Within HSE06 hybrid DFT, WC-type TeZr (-0.75% uniaxial strain along [11-20]) is found to have a density of states within about 0.2 eV of the Fermi energy of 0.092 states/eV per atom, a total energy per atom referenced to zero strain of 0.404 meV atom⁻¹ and a stress along the uniaxial loading direction (positive for tension) of -0.772 GPa.